Simulation summary

Within r²SCAN+rVV10, a Hf atom (bonded to 4 Br, and to F of the surface) of intact adsorbed HfBr4 on (0001) surface of β-Si₃N₄ with 6.0 F/nm² and 6.0 NH/nm² (coverage 0.67 per nm²) is found to have a length of the shortest hafnium–bromine bond of 2.45 Å, a distance from Hf to its farthest bonded Br neighbor of 2.49 Å, a length of the Hf-F bond to the substrate of 2.48 Å and a height relative to the topmost heavy atom of the surface before adsorption of 2.5 Å.